Within r²SCAN's harmonic phonons, KNaS2 (P6_3/mmc) is found to have a zero-point shift of the gap at a fixed lattice, with r2SCAN's phonons of -232 meV and a shift of the gap at 300 K at a fixed lattice, with r2SCAN's phonons of -376 meV.